Computed values

compound; case; method; remark; result
the first transition state in the aqueous cleavage of the Hf-N bond of Hf(NH2)3-NHHf(NH2)3 (a cluster model of a nitrogen-rich nitride of Hf) by HCl; "3 further explicit waters, etchant at 1 mol/L, its parts already together, a path on which the metal first binds the new group; at this point: Hf-Cl forms"; ωB97M-V/SMD//B3LYP-D4; the vibrations don't confirm a saddle; "Hf-N Wiberg bond order (bond to the leaving group) 0.49; partial charge on the central Hf from IAO population analysis 1.57 e; leaving-nitrogen IAO charge -0.95 e; forming-bond Hf–Cl Wiberg index 0.05"
the second transition state in the aqueous cleavage of the Hf-N bond of Hf(NH2)3-NHHf(NH2)3 (a cluster model of a nitrogen-rich nitride of Hf) by HF2⁻; "3 further explicit waters, etchant at 1 mol/L, a path on which the metal first binds the new group; at this point: Hf-F forms"; ωB97M-V/SMD//B3LYP-D4; -; "Hf-N Wiberg bond order (bond to the leaving group) 0.46; partial charge on the central Hf from IAO population analysis 1.55 e; leaving-nitrogen IAO charge -0.96 e; forming-bond Hf–F Wiberg index 0.11"